Calculated properties

[r2SCAN] KLa2NbO6 in C2/m: ρ_calc = 5.32 g/cm³, formation energy with respect to competing phases = -32 meV/atom, cohesive energy = 6.51 eV per atom
[r2SCAN] CdGaSbTe in R3m: ρ_calc = 5.62 g/cm³, formation energy with respect to competing phases = 44 meV/atom, cohesive energy = 2.54 eV per atom